{"compound": "bare Rh(111)", "system": "surface Rh atom (bonded to 9 Rh, and to Cl and Ti of the adsorbate; 0.1 Å above the adsorbate-free surface's top heavy atom; one of 2 alike) beside the adsorbed product of the step TiCl4 → TiCl3* + Cl*, coverage 1.01 per nm²", "method": "PBEsol ΔSCF on r2SCAN+rVV10 geometries", "remark": "its lab check passed, but had no case like this; the product may have lower forms", "Rh 3d5/2 binding energy (referenced to the Fermi level, calibrated to one measured line) [eV]": 306.98, "ΔBE(Rh 3d5/2) vs. the substrate peak [eV]": -0.24}